According to r²SCAN, As-site Br in luzonite-type Ga<sub>3</sub>AlAs<sub>4</sub> (an ordered alloy) has a nearest-neighbour distance d<sub>NN</sub> of Br (neighbour: Al), charge +2 of 2.59 Å, a Br displacement from the ideal lattice site, charge state +2 of 0.05 Å, a nearest-neighbour distance d<sub>NN</sub> of Br (neighbour: Al), charge 0 of 2.51 Å and a Br displacement from the ideal lattice site, charge state 0 of 0.08 Å.